{"formula": "BaMn3Cr4O12", "sg": "Im-3", "xc": "r2SCAN+U", "bulk modulus [GPa]": 211}
{"formula": "NaCu3MnSe4", "sg": "P-43m", "xc": "r2SCAN+SOC", "Cu orbital magnetic moment (spin quantization axis along a) [μB]": 0.009, "Mn orbital magnetic moment (spin quantization axis along a) [μB]": 0.026, "Se orbital magnetic moment (spin quantization axis along a) [μB]": 0.007}
{"formula": "CaNpO4", "sg": "C2/m", "xc": "DFT-r2SCAN", "m*_DOS (electrons) [m₀]": 11, "300 K effective density of conduction-band states NC [cm⁻³]": 9.2e+20, "energy of the next same-spin conduction band above the lowest conduction band [eV]": 0.30, "energy of the opposite-spin conduction band minimum above the CBM [eV]": 0.45, "effective mass (holes) [m₀]": 2.7, "hole DOS effective mass [m₀]": 4.4}
{"formula": "Bi2Sn4Se7", "sg": "C2/m", "xc": "r2SCAN+rVV10", "atomic volume [Å3/atom]": 28}